crystal; space group; case; functional; remark; result
Sr2Pt2Sb3As; Amm2, #38; -; PET-OMat-S (machine-learned potential); -; formation energy -0.8 eV per atom
Hf3Zr3Ti2N8; Cm, #8; v_{N}^0 (next to 2 Hf, 2 Ti and 2 Zr), supercell of 48 atoms; DFT-r2SCAN; -; "mean outward shift of the defect site's first shell of neighbours 0.050 Å; largest shift of a host atom 0.078 Å"
AuAgCuIn3; C2/m; neutral Cu vacancy, 36-atom cell; r²SCAN+rVV10; -; density of states within about 0.4 eV of the Fermi level 0.326 states/eV per atom
Pd3Au8; C2/m; -; DFT-r2SCAN; -; "lattice constant a 9.044 Å; lattice constant b 4.100 Å; lattice constant c 10.28 Å"
Nb5BGe3; P63/mcm, #193; v_{Ge}^0, 36-atom supercell, elemental reference states; DFT-HSE06; doubtful: it includes the strain energy of another functional's geometry; formation energy 3.3 eV
In4PAs3; Pmn21, #31; (110) slab, thickness t = 8.3 Å; MS1; -; ionization potential 5.0 eV
Sc5Al3Ir4Co2Ni2; Pm, #6; -; DFT-r2SCAN; -; calculated band gap 0.0 eV
In3Ga2Al3As8; Cm; neutral In vacancy (site 2 of 3), 48-atom cell, from the pure elements; mBEEF; doubtful: it includes the strain energy of another functional's geometry; formation energy 3.7 eV
Sr2OsH6; Fm-3m, #225; -; MGGAC; -; "calculated widest gap near the Fermi level 3.127 eV; calculated gap between filled and empty levels 3.127 eV"
Cu2Sn2P3Sb; C2, #5; -; vdW-DF2; doubtful: it includes the strain energy of another functional's geometry; formation energy 0.1 eV per atom
Sc4C2SbP; P-6m2, #187; As_{Sb}, site fraction 1/4; DFT-PBEsol; -; density of states within about 0.4 eV of the Fermi level 0.262 states/eV per atom
CrAl; Imma, #74; -; DFT-PBEsol; -; "density of states within about 0.2 eV of the Fermi level 0.810 states/eV per atom; mean Fermi velocity 2.883 10⁵ m/s"